Simulation summary

At the DFT (PBE) level, the (001) surface of Ta2NbC3 (Immm) (4.8 Å film) shows an electron work function of 4.2 eV.
At the PW91 level, a (0 0 1)-oriented surface of TiPtSi (Pnma) (3.7 Å thin film) shows an electron work function of 3.6 eV.
According to DFT (r2SCAN), a (11-20)-oriented surface of SrAlSi (P-6m2) (4.2 Å thin film) has an electron work function of 3.4 eV.
According to DFT (PBEsol), the (100) surface of RhNiAs (P4/nmm) (3.6 Å film) has an electron work function of 4.9 eV.
According to DFT (PBEsol), a (0 0 1)-oriented surface of MoNi4 (I4/m) (7.0 Å thin film) has an electron work function of 4.8 eV.
According to DFT (PBE), a (0 0 1)-oriented surface of epsilon-FeSi-type NiSi (8.9 Å thin film) has an electron work function of 4.7 eV. In experiments on NiSi (Pnma), the work function is 4.82 eV.
At the DFT-LDA level, a (0 1 0)-oriented surface of ordered PtGe0.5Si0.5 (Pmc21) (18.3 Å thin film) shows an electron work function of 4.8 eV.
According to vdW-DF-C09, a (1 0 0)-oriented surface of ordered Ta0.8Nb0.2C (C2/m) (9.1 Å thin film) has an electron work function of 4.0 eV.